GaAl5P4As2 [P3m1] by MN15 => calculated largest energy gap near the Fermi level 3.046 eV, calculated HOMO-LUMO gap 3.046 eV
TiIr4Al5(110) [P4/mmm, tetragonal], 4.2 Å thin film by r²SCAN => surface energy per unit area 2.21 J m⁻²
K2NiF4-type dicalcium silicate [I4/mmm, tetragonal], Ni_Ca defect, dopant: Ni, 25% by r²SCAN => total magnetic moment per cell 2 μB, maximum local spin moment 1.601 μB
ordered Ba0.5Sr0.5SO4 [P-3m1, trigonal] by RS-DDH => calculated largest energy gap near the Fermi level 9.038 eV, calculated HOMO-LUMO gap 9.038 eV